Simulation summary

* zircon-type YAsO4: r2SCAN ε_∞ (r2SCAN) 3.34
* CaAlSnN3 (space group R3m): r2SCAN ε_∞ (r2SCAN) 5.89
* orthorhombic LiInGeS4 (space group Imma): r2SCAN ε_∞ (r2SCAN) 7.54
* tetragonal RbAg2PS4 (space group I-42m): r2SCAN ε_∞ (r2SCAN) 5.43